Computed values

crystal	symmetry	system	method	remark	result
MnMoN₂	P6₃/mmc, hexagonal	-	optPBE-vdW	not the ground state	net magnetic moment μ 1.2 Bohr magnetons per atom
MgCd2Sb2	P-3m1	-	r²SCAN	-	electronic density of states near the Fermi level (within about 0.2 eV) 0.142 states/eV per atom
Fr₃At₂IBr₃Cl₃	Cm, monoclinic	-	r2SCAN+D3(BJ)-ATM	doubtful: it includes the strain energy of another functional's geometry	ΔHf -1.4 eV atom⁻¹
PbMg₄SeTe₄	I4/mmm, tetragonal	-	r²SCAN	-	a 4.247 Å; unit-cell edge length c 29.96 Å; crystal density 5.493 g/cm³; average distance from each atom to its closest neighbor 2.930 Å; shortest Pb–neighbor distance in the first coordination shell 3.003 Å; distance from Pb to its farthest first-shell neighbor 3.135 Å
Rb₃RhH₆	Fm3̄m, cubic	uniaxial [110] strain of -1.6%	WC	-	energy difference ΔE with respect to the unstrained lattice 0.429 meV per atom; stress along the uniaxial loading direction (positive for tension) -0.583 GPa
RuPtO4	Cmmm	-	r²SCAN	-	net magnetic moment μ 0.2 Bohr magnetons per atom
Sr4Cu2N	I4/mmm	-	mTASK	-	electronic density of states near the Fermi level (within about 0.2 eV) 0.448 states/eV per atom
BaAu₂SiSe₂Te₂	C2, monoclinic	-	HSE06	-	theoretical energy gap 1.6 eV
Ti₂Sn	P6₃/mmc, hexagonal	(0001) biaxial strain, ε = -1.5%	r²SCAN	-	lowest q = 0 optical phonon frequency ν_opt (minus sign if imaginary) 64.32 cm⁻¹
Li2SrPbP2	P-3m1	-	HSE06+BSE	-	median optical excitation energy 2.663 eV
ScInZnSe₃	Cmcm, orthorhombic	+2% biaxial strain parallel to (010), zero out-of-plane strain	r²SCAN	-	average distance from each atom to its closest neighbor 2.648 Å; shortest Se–neighbor distance in the first coordination shell 2.428 Å; distance from Se to its farthest first-shell neighbor 2.829 Å
B₃N₂P	P3m1, trigonal	-	GFN1-xTB (tight binding)	-	θD^el 1366 K
Ca₃SrNb₂O₉	P3̄m1, trigonal	-	r²SCAN	-	mean high-frequency relative permittivity 3.686; n∞ (orientational average) 1.920; signed birefringence (nε − nω) -0.156
Ba₃Al₂WO₉	P3̄m1, trigonal	-	r²SCAN	doubtful	effective mass of electrons 1.44 m_0
La₂EuCaMg₂	I4/mmm, tetragonal	-	MACE-MPA-0 (machine-learned potential)	-	G_VRH 15.77 GPa; Young's modulus (Voigt–Reuss–Hill average) 39.03 GPa; elastic constant C11 56.66 GPa; elastic constant C12 8.56 GPa; elastic constant C13 20.05 GPa; elastic constant C33 24.65 GPa
LiMgInO3	Imm2	-	rSCAN	doubtful	directional harmonic mean hole mass ⟨1/mh*⟩⁻¹ 1.169 m_0
CaAuInGa	C2/m, monoclinic	-	GGA-PBEsol	-	θD^el 261.0 K
BaRhZn₂	R3̄m, rhombohedral	-	r²SCAN	-	crystal density 6.561 g/cm³; average distance from each atom to its closest neighbor 2.737 Å; a 4.351 Å; unit-cell edge length c 17.18 Å; average distance from the Rh site to its 6 nearest neighbors 2.549 Å
Sr₃OSe₂	P3̄m1, trigonal	-	HSE06	-	theoretical Eg (direct) 3.411 eV
Zr₂SSe₂Te	Cm, monoclinic	uniaxial [010] strain of -1.5%	rev-vdW-DF2	-	volume 26 A^3/atom
ordered Sc₀.₇₅Al₀.₂₅N	Amm2, orthorhombic	-	HSE06	doubtful: the cell and its end members may not have kept one structure	mixing energy relative to AlN and ScN in the P42/mnm structure 68.55 meV per atom
Hg4Mg3Se2Te5	R3m	-	r²SCAN	-	lowest q = 0 optical phonon frequency ν_opt (minus sign if imaginary) 13.73 cm⁻¹
MgCuZnCdSe₄	I4̄, tetragonal	at 6 GPa	r²SCAN	-	lowest q = 0 optical phonon frequency ν_opt (minus sign if imaginary) 48.35 cm⁻¹
LuInW₂O₈	P3̄m1, trigonal	-	DD-r2SCANH	doubtful: the result may owe much to the strain of another method's geometry	theoretical Eg (direct) 6.574 eV